Calculated properties

r2SCAN gives InHfSc (space group I4mm) a states at Fermi level with spin-orbit coupling of 0.64 per eV per atom.